Crystal, Symmetry, Case, Functional, Remark, Result
Nb2N, P-31m, Ni_{i} diffusion, optB86b-vdW on r2SCAN geometries, not checked against measurements, "activation energy for migration within the (001) plane 1.50 eV; migration energy for three-dimensional diffusion 2.61 eV; transition-state solution energy of Ni, highest saddle, vs. elemental bulk Ni 4.46 eV"
neutral Si–N hydrolysis of Si(NH2)(OH)2-NH2 (Si3N4 cluster model) in water, -, "+3 explicit H2O, pure H2O, associative", PBE0-D3(BJ)/SMD//B3LYP-D4, "this method missed its lab check; in ωB97M-V/SMD it lies below a neighboring minimum, so is no barrier from that side", Gibbs free energy of TS3 (2 H transfers) relative to the separated reactants at 25 °C 42.5 kJ/mol
TiAlN2, I4_1/amd, "vacancy-assisted Zn migration, ordered compound, not a random alloy, X_N–V_N pair (X = migrating atom)", PBEsol on r2SCAN geometries, the same calculation in r2SCAN missed its lab check, diffusion activation energy at constant vacancy concentration 2.47 eV
second intermediate in the aqueous cleavage of the Si-Si bond of Si(SiH3)2(OH)-SiH3 (a cluster model of silicon) by HF, -, "6 further explicit waters, etchant at 1 mol/L, associative path; at this point: with the bond broken and a new group on the center", ωB97M-V/SMD//B3LYP-D4, -, net atomic charge of the silicon centre from intrinsic atomic orbitals 1.09 e; IAO atomic charge on the departing Si atom -0.17 e; Wiberg bond index (WBI) for the new Si-F bond 0.59
gas-phase reaction V(NtBu)Me3 → V(NtBu)Me2 + Me, -, -, ωB97M(2)//PBE0-D3(BJ), -, reaction enthalpy for bond cleavage at 298 K 270.7 kJ/mol
free pair of neutral cobalt and rhenium atoms, -, "lowest state identified, atoms colliding head-on, vs. initial relative kinetic energy", scalar-relativistic PBE0, "not checked against measurements; lacks spin-orbit coupling, which matters here", turning-point distance for a collision energy of 1 eV 1.805 Å; turning-point distance for a collision energy of 3 eV 1.677 Å; turning-point distance for a collision energy of 10 eV 1.474 Å; turning-point distance for a collision energy of 30 eV 1.276 Å; turning-point distance for a collision energy of 100 eV 1.054 Å
α-Al2O3, R-3c, "interstitial P, charge +3, no free-carrier scattering, 1e20 defects/cm³, averaged over directions", HSE06 (partly with r2SCAN force constants) + T-matrix and Boltzmann transport, the same calculation in r2SCAN missed its lab check on dopants that give free carriers; the defect's scattering is probably a little low, phonon thermal conductivity degradation (T = 300 K) 30 %; extra thermal resistivity at T = 300 K 12 m K/kW
MgIn3, Pm-3m, r2SCAN structure, r2SCAN + Boltzmann transport with a constant mean free path, not checked against measurements, "transverse ordinary magnetoresistance Δρ/ρ_0 (three-axis mean, B × mean free path = 100 T·nm) 1.7 %; transverse ordinary magnetoresistance Δρ/ρ_0 (three-axis mean, B × mean free path = 1000 T·nm) 42 %; orbital Δρ/ρ (B ∥ I, three-axis average, Bℓ = 100 T nm) 0.77 %; orbital Δρ/ρ (B ∥ I, three-axis average, Bℓ = 1000 T nm) 14 %"
a-InZnO (In:Zn = 1:1), -, "O atom (neighbours Zn at 2.04 Å (which has 4 O), In at 2.09 Å (4 O), In at 2.21 Å (6 O), In at 2.26 Å (6 O); 3.61 Å from the defect) at an O vacancy (charge +1; the missing O was bonded to 2 In and 1 Zn; nearest metals In at 2.0 Å, Zn at 2.1 Å, In at 2.2 Å, In at 3.1 Å and In at 3.3 Å)", HSE06 on r2SCAN geometries, a learned potential made the glass; it may ionize in a larger cell; this form is never the stable one in HSE06, l = 0 component of the spin population in the atom's PAW augmentation sphere 0.004 electrons; l = 1 projected spin population in the atom's PAW augmentation sphere 0.035 electrons
"t-Hf0.5Zr0.5O2 (001) slab in vacuum (P42/nmc, 4 cation layers)", -, "indexed on a 3.6 × 3.6 × 5.2 Å cell, Hf and Zr in alternate planes, in-plane lattice relaxed, with areas as cut, bare", one-shot HSE06 on r2SCAN+rVV10 orbitals and geometries, "not checked against measurements; the film left that phase as it relaxed, and what it became depends on the search", "surface excess energy per unit area relative to the parent crystal, averaged over both sides 0.770 J m⁻²; relative energy with the bulk monoclinic (P21/c) phase set to zero 433.6 meV per cation"
rutile TiO2 with 1 Ti replaced by Al and 1 O by F in a supercell of 8 formula units, -, "lowest-energy configuration found, relaxed to zero stress, space group Cm", r2SCAN+rVV10, not checked against measurements, mean aluminum–ligand distance 1.902 Å; length of the shortest bond to any aluminum atom 1.882 Å; effective coordination number (ECoN) of Al 6; largest aluminum shift from the ideal position 0.03 Å; mean titanium–ligand distance 1.940 Å; length of the shortest bond to any titanium atom 1.793 Å
"OH- and NH-terminated β-Si3N4(0001) (6.0 OH/nm², 6.0 NH/nm²)", -, "reaction Ru(acac)2(CO)2 → Ru(acac)2(CO)* + CO (Ru(acac)2(CO)2 = bis(acetylacetonato)dicarbonylruthenium), slab cell with a surface area of 1.50 nm²", ωB97M-V//r2SCAN+rVV10, r2SCAN+rVV10 missed its lab check on barriers; a lower path may exist; the saddle may be that of another motion; the slab has a lower form, transition-state energy relative to the adsorbed state 1.80 eV; transition-state energy relative to the separated reactants 0.82 eV
amorphous form of InGaZnO4, -, "O atom (bonded to 2 In and 2 Zn at 1.96 to 2.42 Å), pristine, quenched model 3", HSE06 on r2SCAN geometries, such values missed their lab check; a learned potential made the glass, C_Q (e²qQ/h) of ¹⁷O 3.27 MHz
the Σ5 (210)[001] symmetric tilt grain boundary in fcc Cu, -, "pulled along its normal at 0 K with the lateral lattice held, 30-site bicrystal 3.6 Å across at its narrowest with boundaries 12 Å apart, 520 eV cutoff, strain counted from the clean bicrystal's length", DFT (r2SCAN), -, "distance between the Cu-Cu neighbours that the load stretches most (at the highest stress) 3.30 Å; radius of the largest void, to the nearest nucleus (at the highest stress) 2.3 Å; largest lateral slip between neighbouring atoms (at the highest stress) 0.1 Å"
bare TiN(100), -, "reaction [C4H9S]* + Mo(MeCp)(CO)2(NO) → [C4H9S]Mo(MeCp)(CO)(NO)* + CO (Mo(MeCp)(CO)2(NO) = dicarbonyl(methylcyclopentadienyl)(nitrosyl)molybdenum) at a full inhibitor layer of butanethiol (bound by BuSH → C4H9S* + ½ H2; 5.6 per nm²), less one molecule per cell,, 1.78 nm² cell", r2SCAN+rVV10, not checked against measurements; other bonds change too; the reference layer relaxed to a lower form, "reaction energy to the adsorbed products, relative to the separated reactants 0.68 eV; overall reaction energy, separated reactants to separated products 0.81 eV"
a-HfO2 with a surface OH coverage of 6.7 per nm², -, "reaction HexSH → C6H13S* + H* (by S-H scission; HexSH = hexanethiol), slab cell with a surface area of 1.19 nm²", r2SCAN+rVV10, not checked against measurements; one patch of a glass that a learned potential made; other bonds change too, "reaction energy to the adsorbed products, relative to the separated reactants -0.99 eV"